compound  space group  case  theory  remark  surface formation energy [J/m²]
TlBi3Te2I6  C2  (11-1) surface  r²SCAN+rVV10  -  0.23
Mg2ZrTa2O9  R-3c  (10-14) surface  DFT-r2SCAN  -  1.05
CsFe2As2  I4/mmm  (001) surface  DFT-r2SCAN  -  0.31
WSiO<sub>5</sub>  Pnma, orthorhombic  (301)-oriented surface  DFT-r2SCAN  perhaps lowered by a distortion  1.90
CsAsS  C2/m, monoclinic  (111)-oriented surface  r²SCAN+rVV10  perhaps lowered by a distortion  0.21
Be<sub>17</sub>Ag<sub>2</sub>S<sub>18</sub>  P-42<sub>1</sub>m, tetragonal  (001)-oriented surface  DFT-r2SCAN  may be polar  0.55
AlGa<sub>7</sub>Sb<sub>4</sub>As<sub>4</sub>  Pm, monoclinic  (001)-oriented surface  r²SCAN+rVV10  -  0.69
Pb<sub>2</sub>Se<sub>5</sub>  P2<sub>1</sub>2<sub>1</sub>2, orthorhombic  (100)-oriented surface  r²SCAN+rVV10  -  0.21
NbTiCdAgO<sub>6</sub>  R3, rhombohedral  (02-21)-oriented surface  DFT-r2SCAN  -  1.05
Bi<sub>2</sub>SnCo<sub>3</sub>Zr<sub>3</sub>Li  P3m1, trigonal  (10-13)-oriented surface, no spin  r²SCAN+rVV10  may be polar  1.89
OF<sub>2</sub>  Aea2, orthorhombic  (122)-oriented surface  r²SCAN+rVV10  -  0.09
low-temperature monoclinic BiBaO<sub>3</sub>  P2<sub>1</sub>/c, monoclinic  (11-2)-oriented surface  DFT-r2SCAN  -  0.63
K<sub>2</sub>GeTe<sub>4</sub>  Pnma, orthorhombic  (001)-oriented surface  DFT-r2SCAN  perhaps lowered by a distortion  0.21
Bi<sub>2</sub>TeF<sub>4</sub>  R-3m, rhombohedral  (0001)-oriented surface  DFT-r2SCAN  -  0.65
SnCa<sub>2</sub>C<sub>6</sub>O<sub>6</sub>N<sub>6</sub>  R-3, rhombohedral  (01-15)-oriented surface  DFT-r2SCAN  -  0.16
La15Al15HfSnO48  R3  (10-14) facet  DFT-r2SCAN  -  1.50
Mg2RuPtIn2  P42/nnm  (100) surface  DFT-r2SCAN  -  1.35
ZnBe2Se3  Imm2  (312) surface  DFT-r2SCAN  -  0.49
InSnS2  R-3m  (01-12) surface  r²SCAN+rVV10  -  0.10
D019 InTi<sub>3</sub>  P6<sub>3</sub>/mmc, hexagonal  (20-21)-oriented surface  DFT-r2SCAN  -  1.84
NF<sub>3</sub>  I-43m, cubic  (310)-oriented surface  r²SCAN+rVV10  -  0.07
In<sub>4</sub>CaSrSb<sub>2</sub>As<sub>2</sub>  P-3m1, trigonal  (01-11)-oriented surface  r²SCAN+rVV10  -  0.77
AlZnBiSe<sub>4</sub>  P4/nnc, tetragonal  (110)-oriented surface  r²SCAN+rVV10  -  0.33
Ru<sub>2</sub>NbEr  Fm-3m, cubic  (311)-oriented surface  DFT-r2SCAN  -  2.31